Simulation summary

Within DFT (PBEsol), Sc$_{4}$SiGeTe$_{2}$ (P2/m) is found to have a cell volume per atom of 22 Å³/atom.
MnCaF$_{6}$ (C2/m) was studied in HSE06 hybrid DFT, where its cell volume per atom equals 16 Å³/atom.
In$_{3}$PAsSb (Pm) was studied in PET-OMAD-S (machine-learned potential), where its cell volume per atom equals 29 Å³/atom.
Ti$_{4}$N$_{3}$ (I4/mmm) (at 10 GPa) was studied in SevenNet-0 (machine-learned potential), where its cell volume per atom equals 10 Å³/atom.